1. amorphous Si3N4 with 4.3 NH2 and 4.3 NH per nm², etch step (*N)3Si(NH2) + HF(g) + HF(g) → (*N)3SiF + HF(g) + NH3(g) (HF replacing NH2, with a second HF as the proton's relay), Si site with initial Si–N bond lengths of 1.73, 1.73, 1.79 and 1.79 Å, cell area 1.16 nm²: transition-state theory on rev-vdW-DF2//r2SCAN+rVV10 (remark: r2SCAN+rVV10 missed its lab check on barriers; a higher saddle may lie on the way; its edge-sharing tetrahedra may be unusually reactive; one patch of a glass that a learned potential made; one site of one small amorphous model; the saddle covers only a later part of the step; the surface is metastable, as it has a lower form) lg(k/s⁻¹) at 25 °C, reactant already adsorbed -0.5, lg(k/s⁻¹) at 250 °C, reactant already adsorbed 5.0, lg(k/s⁻¹) at 600 °C, reactant already adsorbed 7.9
2. C vacancy near the interface of SiO2 on the (1-100) face of 4H-SiC, in 4H-SiC, 5.6 Å from interface 2, site coordinated by 4 Si: TASK (remark: one site in one model; the same calculation in HSE06 missed its lab check) effective correlation energy U for defect charge q = +1 0.10 eV, effective correlation energy U for defect charge q = 0 1.02 eV, effective correlation energy U for defect charge q = -1 -0.13 eV